Computed values

ZrP₂O₆F₂ (P-3m1), (0001) biaxial strain, ε = +3% by B3LYP => calculated band gap 5.9 eV
MgZn3TeS2Se (Amm2) by AK13 => relative permittivity ε_r (electronic contribution, averaged over directions) 5.054, static refractive index n(0) averaged over directions 2.248
Ba3Sn2PbO9 (P-3m1) by PBEsol => elastic constant C33 243.2 GPa, elastic constant C44 88.62 GPa, highest Γ-point phonon frequency of the simulation cell 725.2 cm⁻¹, Poisson's ratio (Hill) 0.244, longitudinal sound speed in the polycrystalline material 5.739 km s⁻¹, transverse elastic wave velocity in the polycrystal 3.340 km s⁻¹
RbLi₂H₃ (rubidium lithium hydride) (I4/mmm) by r2SCAN => ε_s 9
Ba₃HfTiSnO₉ (P3m1) by HSE06 => calculated lowest direct band-gap energy E_dir 4.679 eV
W₂SiGe (P2/m) by r2SCAN+SOC => average DOS within approximately ±0.2 eV of the Fermi level 0.614 states/eV per atom, mean magnitude of the group velocity on the Fermi surface 6.665 10⁵ m/s
Ca₂LaC₂ (calcium lanthanum carbide) (R-3m) by r2SCAN+rVV10 => calculated band gap 0.0 eV
In₅As₃Sb₂ (Imm2) by BEEF-vdW => V/N 33 Å3/atom
Cu2GaBS4 (I-4), +1.5% uniaxial strain along [100] by r2SCAN => V/N 16 Å3/atom
HfZn intermetallic (P4/nmm) by r2SCAN (remark: without LO-TO splitting) => highest optical phonon frequency at Γ 177 cm⁻¹
GaAlN2 (P3m1), at 3 GPa by GLLB-SC => hole effective mass m_h* harmonically averaged over directions 0.959 m₀
CoSnSi (cobalt tin silicide) (F-43m) by HSE06 => average DOS within approximately ±0.2 eV of the Fermi level 0.330 states/eV per atom, mean magnitude of the group velocity on the Fermi surface 8.752 10⁵ m/s
Mn3Pb (P4mm) by HSE06 => average DOS within approximately ±0.4 eV of the Fermi level 0.389 states/eV per atom, VRH shear modulus G 35.95 GPa, VRH-averaged elastic modulus E 89.11 GPa, elastic constant C11 101.7 GPa, elastic constant C12 32.99 GPa, elastic constant C13 34.39 GPa
Fe₂RuCd₃ intermetallic (P4/mmm) by PBEsol => mass density 9.812 g/cm3, mean nearest-neighbor separation 2.724 Å, lattice parameter a 3.277 Å, lattice constant c 8.668 Å, average first-shell bond length around the Cd site 2.872 Å
MnTiF₆ (manganese titanium fluoride) (P-1) by r2SCAN (remark: doubtful: it includes the strain energy of another functional's geometry) => enthalpy of formation -3.4 eV/atom
RbScO2 (I-42d) by SCAN => hole effective mass m_h* harmonically averaged over directions 2.018 m₀